DFT results

Formula  Space group  System  Method  Remark  Highest optical phonon frequency at Γ [cm⁻¹]
Ag₂CuAl₂  R3m  -  EAM (force field)  without LO-TO splitting  284
GaAlAsSb  Pmm2  -3% biaxial strain in the (001) plane, other dimensions held  LDA  without LO-TO splitting  378
Al₄TeSeS₂  -  2D sheet  PBE  without LO-TO splitting  456
NaNCO  R3m  -  LDA  without LO-TO splitting  2282
PbGa₂H₂  P3̄m1  -  PBEsol  without LO-TO splitting  1329
Al2NP  P3m1  -0.75% biaxial strain in the (10-10) plane  MACE-MPA-0 (machine-learned potential)  without LO-TO splitting  653
In3Ga4AlSb8  Pm  -  PET-OMat-S (machine-learned potential)  without LO-TO splitting  290
GaS  -  2D sheet, on the lattice of GaSe  r2SCAN+D3(BJ)  without LO-TO splitting  345